Calculated properties

[r²SCAN+U] BaInCrF6 [P3m1]: average chromium spin moment with its induced spin polarisation included = 3 μB